Sc3AuC (space group I4/mcm) | r²SCAN | density of electronic states at εF: 0.87 per eV per atom
Au(HF2)F4 (space group C2) | r2SCAN+rVV10 | mh* (3° from a*): 3.4 mₑ | hole effective mass at 3° from the c axis: 16 mₑ
lanthanum cobalt telluride (La6CoTe2) (space group P-62m) | r2SCAN+rVV10 | cell volume per atom: 29.8 Å³ per atom
Ba3LaAl8 (space group R3m) | r²SCAN | Al 3p electron count per atom (filled states): 2.4 | Al 3p-band center vs. EF (occupied states): -2.44 eV
platinum gold antimonide (Pt3AuSb8) (space group R-3) | r²SCAN | theoretical Eg (with SOC): 0.00 eV
palladium zinc arsenide (Pd6Zn2As) (space group P4_2/mnm) | r²SCAN | cell volume per atom: 14.6 Å³ per atom
Ba2CuAsP (space group Pmmn) | r2SCAN+rVV10 | average QTAIM atomic volume of Ba: 28.1 Å³ | average QTAIM atomic volume of Cu: 16.9 Å³ | average QTAIM atomic volume of As: 38.7 Å³ | average QTAIM atomic volume of P: 30.9 Å³
tantalum manganese iron carbide (TaMn2FeC) (space group P4/mmm) | r²SCAN | mean imaginary part of the interband dielectric function from 800 to 2500 nm: 20